{"formula": "ThLa₃", "sg": "Pm3̄m", "xc": "r2SCAN", "D_calc [g/cm3]": 7.69, "ΔE vs. competing phases [meV/atom]": 60, "cohesive energy Ec [eV atom⁻¹]": 4.38, "DOS at the Fermi level [per eV per atom]": 1.89}
{"formula": "Ti₂H₅", "sg": "R3̄m", "xc": "PBEsol", "D_calc [g/cm3]": 3.92, "DOS at the Fermi level [per eV per atom]": 0.38}
{"formula": "chromium difluoride (CrF₂)", "sg": "P2₁/c", "xc": "r2SCAN+U", "D_calc [g/cm3]": 3.81, "ΔE vs. competing phases [meV/atom]": 14, "observed": "density = 3.79 g/cm³ (298 K)"}
{"formula": "Ba₅Sb₂Te₄F₈", "sg": "Fmm2", "xc": "rev-vdW-DF2", "D_calc [g/cm3]": 5.42, "ΔE vs. competing phases [meV/atom]": 22}
{"formula": "Al₃In₂K₂F₁₃", "sg": "P1̄", "xc": "r2SCAN+rVV10", "D_calc [g/cm3]": 3.73, "ΔE vs. competing phases [meV/atom]": 19, "cohesive energy Ec [eV atom⁻¹]": 4.85}
{"formula": "Ba3WO6", "sg": "Fm-3m", "xc": "r2SCAN", "D_calc [g/cm3]": 6.62, "ΔE vs. competing phases [meV/atom]": 106, "cohesive energy Ec [eV atom⁻¹]": 5.95}
{"formula": "Na₄H₄O₃", "sg": "Cm", "xc": "r2SCAN", "D_calc [g/cm3]": 2.06, "cohesive energy Ec [eV atom⁻¹]": 3.21}
{"formula": "LaCaSb", "sg": "I4/mmm", "xc": "r2SCAN+rVV10", "D_calc [g/cm3]": 5.23, "cohesive energy Ec [eV atom⁻¹]": 4.15}
{"formula": "Zn₆PtPd", "sg": "P4/mmm", "xc": "r2SCAN", "D_calc [g/cm3]": 10.35, "ΔE vs. competing phases [meV/atom]": 2, "cohesive energy Ec [eV atom⁻¹]": 2.73, "DOS at the Fermi level [per eV per atom]": 0.21}
{"formula": "WTaLiO₆", "sg": "R3", "xc": "r2SCAN", "D_calc [g/cm3]": 7.46, "ΔE vs. competing phases [meV/atom]": 16, "cohesive energy Ec [eV atom⁻¹]": 6.49}
{"formula": "melilite-type MgEu₂Si₂O₇", "xc": "r2SCAN", "D_calc [g/cm3]": 5.00, "ΔE vs. competing phases [meV/atom]": -17, "cohesive energy Ec [eV atom⁻¹]": 6.13}
{"formula": "InSiH₂Cl", "sg": "P2₁/m", "xc": "r2SCAN+rVV10", "D_calc [g/cm3]": 2.81, "ΔE vs. competing phases [meV/atom]": 52, "cohesive energy Ec [eV atom⁻¹]": 3.04}
{"formula": "Ba5Cu42P10", "sg": "Pmm2", "xc": "r2SCAN", "D_calc [g/cm3]": 7.19, "ΔE vs. competing phases [meV/atom]": 32, "cohesive energy Ec [eV atom⁻¹]": 3.91, "DOS at the Fermi level [per eV per atom]": 0.28}
{"formula": "TaIrGe", "sg": "Pnma", "xc": "r2SCAN", "D_calc [g/cm3]": 15.98, "ΔE vs. competing phases [meV/atom]": 212, "cohesive energy Ec [eV atom⁻¹]": 6.78, "DOS at the Fermi level [per eV per atom]": 0.18}
{"formula": "ZnScSi", "sg": "P6̄m2", "xc": "r2SCAN+rVV10", "D_calc [g/cm3]": 4.49, "ΔE vs. competing phases [meV/atom]": 47, "cohesive energy Ec [eV atom⁻¹]": 4.14, "DOS at the Fermi level [per eV per atom]": 0.41}
{"formula": "InSiHS", "sg": "P2₁/m", "xc": "r2SCAN+rVV10", "D_calc [g/cm3]": 3.02, "ΔE vs. competing phases [meV/atom]": 145, "cohesive energy Ec [eV atom⁻¹]": 3.43}